When a neutral V_Mg center (site 4 of 5) in hexagonal Mg₁₅Si [P6̄m2] (Si-rich environment, 48 atoms per supercell) is calculated with PET-OMAD-S (machine-learned potential), the formation energy E_f is 0.63 eV. When monoclinic Ga₂AlInP₃As [Pm] is calculated with HSE12, the effective mass of electrons is 0.14 mₑ. We ran HISS on triclinic Co₃Fe₃Mn₂Hf₄ [P1̄] and found that its density of states within about 0.4 eV of the Fermi energy is 0.302 states/eV per atom, its DOS spin polarization near EF is 22.43 % and its largest on-site spin moment is 3.464 Bohr magnetons. We ran HSE06 on a Hf_V center in high-pressure delta-divanadium pentoxide (dopant: Hf, 25%) and found that its computed energy separation between the highest filled and lowest empty states is 1.900 eV, its total spin moment per cell is 1 Bohr magnetons and its largest on-site spin moment is 0.514 Bohr magnetons.